| Formula | Space group | System | observed | Theory | Remark | Result |
|---|---|---|---|---|---|---|
| monoclinic AgGeSeS2 | #12 | sheet, layer count 2 | - | r²SCAN | - | vacuum work function 5.71 eV |
| monoclinic SnMg3STeSe2 | #8 | - | - | optB86b-vdW | doubtful: it includes the strain energy of another functional's geometry | E_f -1.01 eV atom⁻¹ |
| rhombohedral cadmium(II) oxide | #160 | Cd-site In (site 2 of 3), 1 in every 21 substituted | undoped CdO (phase not stated): band gap 0.84 eV (low-temperature data where available) | HSE | - | calculated max. energy gap near E_F 0.875 eV; calculated gap between the highest occupied and lowest unoccupied levels 0.000 eV |
| rhombohedral ordered HfTa0.5Nb0.5C2 | #166 | neutral vacant Ta site, supercell of 32 atoms | - | r²SCAN | doubtful: the average over energy may be far from the value at the Fermi level itself, and can even change the other way | DOS near E_F (about ±0.4 eV) 0.267 states/eV per atom |
| tetragonal AuIrHf4 | #123 | (110) surface, t_film = 6.8 Å | - | DFT-LDA | - | calculated bandgap energy 0.00 eV |
| monoclinic ZnNiRh4 | #12 | - | - | DFT-LDA | doubtful: it includes the strain energy of another functional's geometry | E_f -0.04 eV atom⁻¹ |
| triclinic Pt2VS4Te2 | #2 | neutral vacant Pt site, 36-atom cell, chemical potentials of the pure elements | - | vdW-DF | doubtful: it includes the strain energy of another functional's geometry | defect formation energy 2.18 eV |
| hexagonal Ta4ZrC3 | #194 | - | - | r²SCAN+rVV10 | - | DOS near E_F (about ±0.4 eV) 0.459 states/eV per atom |